- transition state for the gas-phase protolysis reaction GaF2I + HI → GaFI2 + HF, singlet path: ωB97X-D3(BJ) length of the Ga-F bond being cleaved 1.85 Å, MBO of the breaking Ga–F bond 0.71, length of the H-I bond being cleaved 1.73 Å, MBO of the breaking H–I bond 0.73, bond-forming Ga···I distance 2.70 Å, Mayer's bond order for the nascent gallium-iodine bond 0.53